First-principles data

Co₄Pt₅Ni (space group P4/mmm, no. 123), under 1.5 GPa
functional: DFT-LDA
magnetic moment: 1.0 μ_B/atom

Zr7C3N4 (space group R-3m), -1% uniaxial strain along [11-20]
functional: r2SCAN meta-GGA
volume: 12 Å^3/atom

Fe₅MnPd₄ (space group Cmmm, no. 65)
functional: GGA-PBEsol
magnetic moment: 1.9 μ_B/atom

CrAs2Se6 (space group R3)
functional: DFT-LDA
remark: doubtful: the run may have ended in a false, metastable or unconverged electronic or spin state
DOS within ~0.2 eV of EF: 1.091 states/eV per atom
largest atomic spin magnetic moment: 0.000 μ_B

CoCuAl (space group F4̄3m, no. 216)
functional: EAM (force field)
bulk modulus: 113 GPa

ScNi₂Zn (space group P4/mmm, no. 123), in the TiNi₂Zn lattice
functional: HSE06 hybrid DFT
second-order elastic constant C13: 164.6 GPa
second-order elastic constant C33: 215.2 GPa
second-order elastic constant C44: 76.22 GPa
Poisson's ratio νH in the Hill approximation: 0.367

ZrSnPtSe₃Te₃ (space group Cm, no. 8), +2.4% isotropic strain within the (100) plane
functional: r2SCAN+D3(BJ)
cell parameter a: 36.53 Å
lattice constant b: 3.979 Å
c-axis length: 6.877 Å
crystallographic density Dx: 6.934 g/cm³
average nearest-neighbour interatomic distance: 2.707 Å
d_min(Pt–first shell): 2.531 Å

YRu₂Li₃ (space group P6/mmm, no. 191)
functional: PET-OMat-S (machine-learned potential)
second-order elastic constant C11: 87.89 GPa
second-order elastic constant C12: 126.3 GPa
second-order elastic constant C13: 31.11 GPa
second-order elastic constant C33: 105.5 GPa
second-order elastic constant C44: 28.10 GPa

NaIn2LaP2 (space group P-3m1)
functional: PET-OMAD-S (machine-learned potential)
wavenumber of the lowest-lying optical phonon at the Brillouin zone centre (negative if imaginary): 53.46 cm-1

NaHg (space group Pm3̄m, no. 221)
functional: DFT-LDA
calculated band-gap energy: 0.0 eV

MnFe₈Pt₃ (space group P2/m, no. 10)
functional: r2SCAN meta-GGA
remark: not the ground state; doubtful: it relaxed to a cell whose proportions differ from the given one's by over 8%
magnetic moment: 2.4 μ_B/atom

C10H10F6ClN2P (space group C2/m), +4.5% shear strain between [100] and [010]
functional: HSE06+D3
average nearest-neighbour interatomic distance: 1.251 Å
d_min(P–first shell): 1.614 Å
longest center-to-vertex distance in the P coordination polyhedron: 1.615 Å

Cs₂BaSn₂Te₄ (space group C2/m, no. 12)
functional: WC
calculated Eg^dir: 0.599 eV

Ag2ZnSnS4 (space group Aem2)
functional: MACE-MPA-0 (machine-learned potential)
aggregate shear-wave velocity VS: 1.761 km s⁻¹
elastic Debye temperature θD: 205.8 K

Mg₂HgCdSe₄ (space group P31m, no. 157)
functional: GGA-PBEsol
volume: 27 Å^3/atom

BaCu₂O₂ (space group I4₁/amd, no. 141), -1.5% isotropic strain within the (110) plane
functional: HSEsol
calculated Eg^dir: 2.458 eV

Cd3Hg2Se3TeS (space group Cm)
functional: HSE06 hybrid DFT
crystallographic density Dx: 6.361 g/cm³
average nearest-neighbour interatomic distance: 2.638 Å
cell parameter a: 22.75 Å
lattice constant b: 4.379 Å
c-axis length: 6.178 Å
interaxial angle β in the conventional cell: 105.7 deg

Ta₈Pb (space group I4/mmm, no. 139)
functional: r2SCAN meta-GGA
DOS within ~0.2 eV of EF: 0.950 states/eV per atom

Fe₄PdPtB₄ (space group P4/m, no. 83), ferromagnetic (001) planes stacked antiferromagnetically
functional: GGA-PBEsol
calculated band-gap energy: 0.0 eV

MnPd2 (space group Cmcm)
functional: r2SCAN meta-GGA
remark: not the ground state
E_f: -0.4 eV per atom

Co₆NiTa₂Ti₂ (space group P3m1, no. 156)
functional: BEEF-vdW
volume: 13 Å^3/atom

In₂ZrCl₆ (space group P3̄1m, no. 162), under 3 GPa
functional: r2SCAN+rVV10
cell parameter a: 7.265 Å
c-axis length: 5.331 Å
crystallographic density Dx: 3.636 g/cm³
average nearest-neighbour interatomic distance: 2.581 Å

CdHgZn₂S₄ (space group I4̄2m, no. 121)
functional: GLLB-SC
harmonic mean of the directional hole effective masses: 0.348 m_e

Pd₇Pb (space group Fm3̄m, no. 225), under 8 GPa
functional: PBEsol+DMFT
largest persistent d-electron local moment in the paramagnet: 0.075 μ_B
maximum short-time (τ = 0) d-shell moment: 0.710 μ_B
mass enhancement m*/m: 1.129

ordered Hf₀.₂₅Ti₀.₇₅Se₂ (space group C2/m, no. 12), +1.5% isotropic strain within the (001) plane
functional: PET-MAD-S 1.6 (machine-learned potential)
strain energy: 2.377 meV per atom
direction-averaged in-plane stress σip (positive for tension): 1.133 GPa

Mo2VS3Se3 (space group Cm)
functional: PBEsol+DMFT
largest persistent d-electron local moment in the paramagnet: 0.316 μ_B
maximum short-time (τ = 0) d-shell moment: 1.809 μ_B
mass enhancement m*/m: 1.222

Pd₆SbTe₂ (space group I4mm, no. 107), under 2.5 GPa
functional: r2SCAN-L
DOS within ~0.2 eV of EF: 0.544 states/eV per atom

In₂GeF₆ (space group C2/m, no. 12)
functional: GGA-PBEsol
me*: 0.51 m_e

SrPdS (space group I4₁md, no. 109)
functional: vdW-DF2
E_f: -1.4 eV per atom

Sr4Sc2C (space group I41/amd), at 4.5 GPa
functional: r2SCAN meta-GGA
volume: 31 Å^3/atom

Cu₂Cr₃SbS₈ (space group R3̄m, no. 166)
functional: HSE12
remark: doubtful
calculated band-gap energy: 0.2 eV

Ti₄AuHgC₂ (space group P6̄m2, no. 187)
functional: MS-B86bl
DOS within ~0.2 eV of EF: 0.622 states/eV per atom